DFT results

| Formula | Space group | System | Functional | Remark | Result |
|---|---|---|---|---|---|
| Sr2Sn2Se3Te3 | Cm | on the lattice of Ca2Sn2Se3Te3 | DFT-PBEsol | - | D(E) averaged from about 0.2 eV below to about 0.2 eV above EF 0.181 states/eV per atom |
| Ni2OSBr2 | Pmm2 | at 1.5 GPa | rev-vdW-DF2 | - | D(E) averaged from about 0.2 eV below to about 0.2 eV above EF 0.479 states/eV per atom; spin polarization P close to the Fermi level 16.58 %; maximum local spin moment 0.362 μ_B |
| Ni3Mn3Ge2 | R-3m, No. 166 | - | DFT-PBEsol | - | D(E) averaged from about 0.2 eV below to about 0.2 eV above EF 1.028 states/eV per atom; spin polarization P close to the Fermi level 15.83 %; maximum local spin moment 1.960 μ_B |
| hexagonal close-packed Zr | - | - | revTPSS | - | D(E) averaged from about 0.2 eV below to about 0.2 eV above EF 0.991 states/eV per atom; mean magnitude of the group velocity on the Fermi surface 3.360 10⁵ m/s |
| Co2RuSi6 | I4/mmm, No. 139 | - | DFT-PBEsol | - | D(E) averaged from about 0.2 eV below to about 0.2 eV above EF 0.399 states/eV per atom |
| AlB3P4 | Imm2 | - | DFT (LDA) | doubtful | D(E) averaged from about 0.2 eV below to about 0.2 eV above EF 0.051 states/eV per atom |
| CsCl-type RuSi | Pm-3m, No. 221 | - | MS2 | - | D(E) averaged from about 0.2 eV below to about 0.2 eV above EF 0.136 states/eV per atom |
| SnGe | Imm2, No. 44 | - | optB88-vdW | - | D(E) averaged from about 0.2 eV below to about 0.2 eV above EF 0.112 states/eV per atom |
| GaLa3Br3 | Pm-3m, No. 221 | - | AM05 | - | D(E) averaged from about 0.2 eV below to about 0.2 eV above EF 0.278 states/eV per atom |
| GaTiO3 | R3c, No. 161 | - | DFT (LDA) | - | D(E) averaged from about 0.2 eV below to about 0.2 eV above EF 0.555 states/eV per atom; spin polarization P close to the Fermi level 93.01 %; maximum local spin moment 0.833 μ_B |
| Co2Zr | Fd-3m, No. 227 | (001)-plane biaxial strain: +1.5%, cell clamped out of plane | DFT-r2SCAN | - | D(E) averaged from about 0.2 eV below to about 0.2 eV above EF 1.268 states/eV per atom; ΔE vs. the undeformed cell 8.304 meV per atom; average in-plane stress (σxx + σyy)/2 (tensile > 0) 6.283 GPa |
| hexagonal close-packed Pd | - | - | rev-vdW-DF2 | doubtful: the average over energy may be far from the value at the Fermi level itself, and can even change the other way | D(E) averaged from about 0.2 eV below to about 0.2 eV above EF 2.341 states/eV per atom |